DFT-r2SCAN predicts that dissolved Ag in divanadium nitride (P-31m) (element-rich limits at μ_i = μ_i(pure element) or where a vacancy formation energy reaches zero, other compounds neglected) (remark: this method missed its lab check) has an equilibrium activation energy of diffusion by V vacancies, from its most stable site (V-rich) of 5.07 eV and an equilibrium activation energy of diffusion by V vacancies, from its most stable site (N-rich) of 3.42 eV.